According to GGA-PBEsol, Cl diffusion along the Σ5 (001) twist grain boundary in fcc Rh (remark: the same calculation in r2SCAN missed its lab check; may depend on the cell's width) has a change in diffusion activation energy from bulk to boundary (direction of lowest activation energy) of -1.25 eV and an activation energy in the easiest direction minus the bulk value, plus the segregation energy of -2.72 eV. According to GGA-PBEsol, diffusion of Zn along the Cu(111)–β-Si<sub>3</sub>N<sub>4</sub>(0001) coincidence boundary (coincidence-site match of 9:1 surface cells, θ = 0°, Si<sub>3</sub>N<sub>4</sub> strain -0.3%, -0.3%) (remark: the same calculation in r2SCAN missed its lab check; an idealized interface; may depend on the cell's width) has a change in diffusion activation energy from bulk to boundary (direction of lowest activation energy) of -0.22 eV and an activation energy in the easiest direction minus the bulk value, plus the segregation energy of -0.35 eV. According to r²SCAN, diffusion of Mg within the plane of the Σ3 (112)/[1-10] symmetric tilt GB of FCC Al (remark: this method missed its lab check; may depend on the cell's width) has a change in diffusion activation energy from bulk to boundary (direction of lowest activation energy) of -0.50 eV and an activation energy in the easiest direction minus the bulk value, plus the segregation energy of -0.74 eV.